Computed values

| formula | symmetry | system | method | remark | result |
|---|---|---|---|---|---|
| MgPtIn₂ | Fm-3m | - | r2SCAN meta-GGA | - | minimum plasma energy over polarizations 6.03 eV; solar absorptance of a flat surface 30 %; Q_LSP (−ε′/ε″) at 633 nm 0.46; reflectivity at 633 nm 66 % |
| Ca₂Zr₂S₅ | P-3m1 | - | GGA-PBE | - | density 3.42 g/cm^3; E_compound − E_competing phases 126 meV per atom; cohesive energy (E_coh) 5.26 eV/atom; N(EF) 0.50 per eV per atom |
| CaBiO₂Cl | Cmcm | - | r2SCAN meta-GGA | - | density 5.63 g/cm^3; E_compound − E_competing phases 26 meV per atom; cohesive energy (E_coh) 4.48 eV/atom |
| silver tricyanomethanide | Ima2 | - | DD-r2SCANH with spin-orbit coupling | - | lowest direct band-to-band transition energy minus band gap in DD-r2SCANH 0.05 eV |
| Nb2In7C | R-3m | - | r2SCAN meta-GGA | - | atomic volume 22.0 A^3/atom |
| CsRbYF5 | C2221 | - | Slack's formula on r2SCAN's elastic constants | - | Slack-model lattice thermal conductivity κL at 300 K 0.6 W/m-K |
| ThPtSn | F-43m | - | Boltzmann equation in r2SCAN | - | wave-like tunneling fraction of the lattice thermal conductivity at 300 K from the Boltzmann transport equation with r2SCAN 2 %; average κL (r2SCAN, 300 K) 4.09 W/m-K; lattice thermal conductivity anisotropy ratio κ_max/κ_min at 300 K (BTE, r2SCAN) 1.00; smallest principal value of the lattice thermal conductivity tensor at 300 K from the Boltzmann transport equation with r²SCAN 4.09 W/m-K; ⟨Γ/ω⟩ (phonon BTE, r2SCAN, 300 K) 1.2 % |
| TlAgSb2Te4 | R-3m | - | r2SCAN meta-GGA | - | calculated band gap Eg 0.40 eV |
| Bi2Si2O7 | C2/m | - | a calculation of effective masses (r2SCAN on HSE06's structure, without spin-orbit coupling) | - | direction-averaged hole mass 1.03 mₑ; electron density-of-states effective mass 0.86 mₑ; m*e along the lightest axis 0.56 mₑ; electron effective mass in the heaviest direction 1.83 mₑ; vertical energy gap from the conduction band edge to the next band up 2.27 eV; hole DOS mass 1.72 mₑ |
| Cr₃GeC | Cmcm | wavelength: 532, thickness: 10 | r2SCAN, from the optical spectrum | - | intraband plasma frequency 2.35 eV |
| ordered In₀.₅Al₀.₅As₀.₂₅P₀.₇₅ | Pc | - | the Wannier-Mott model (on r2SCAN's masses and permittivity) | - | effective Bohr radius of the Mott-Wannier exciton 33.7 Å; Wannier–Mott exciton Rydberg energy Ry* 0.025 eV |
| Cs2ZrAsF3 | P3m1 | - | r2SCAN meta-GGA | - | E_f -2.52 eV/atom |
| Li8Zn5Si3 | R3m | - | r2SCAN+rVV10 | - | E_f -0.24 eV/atom |
| MgNb₂H₄ | R-3m | - | r2SCAN meta-GGA | - | density 5.24 g/cm^3; cohesive energy (E_coh) 3.57 eV/atom; N(EF) 0.22 per eV per atom |
| Cs₂AgCl₄ | I4/mmm | - | r2SCAN+rVV10, for the best-conducting or the mean polarisation | - | lowest plasmon energy (best-conducting or mean polarization) 1.53 eV |
| Sr4CdZnP4 | Pmm2 | - | r2SCAN meta-GGA | - | density 4.14 g/cm^3; cohesive energy (E_coh) 3.40 eV/atom |
| TlMnSe₂ | I-4m2 | - | r2SCAN meta-GGA | - | largest atomic magnetic moment 3.92 μ_B; net magnetization 0.44 T; absolute DOS spin polarization at EF 100 %; energy of the lowest non-ferromagnetic order relative to the ferromagnetic state 18 meV per magnetic atom |
| cadmium orthosilicate | I4/mmm | - | a calculation of effective masses (r2SCAN on HSE06's structure, without spin-orbit coupling) | or more | maximum eigenvalue of the hole effective-mass tensor 50 mₑ |
| SrIn₃Sn₂ | Cmmm | - | r2SCAN meta-GGA | - | E_f -0.22 eV/atom |
| ReOsB4 | P-6m2 | - | r2SCAN meta-GGA | - | atomic volume 9.0 A^3/atom |
| ordered Mg₀.₇₅Zn₀.₂₅O | P4/mmm | - | r2SCAN meta-GGA | - | net magnetic moment μ 0.00 Bohr magnetons per atom |
| PaHO | F-43m | - | r2SCAN meta-GGA | - | E_f -2.01 eV/atom |
| CaBe₂Zn₂P₃ | R-3m | - | r2SCAN meta-GGA | - | net magnetic moment μ 0.00 Bohr magnetons per atom |
| Ca2SiSe4 | Pnma | - | an independent-particle absorption spectrum (r2SCAN+rVV10, shifted to HSE06's gap) | - | birefringence at 589 nm 0.059; RI at 589 nm 2.30; calculated optical absorption edge minus bandgap 0.36 eV |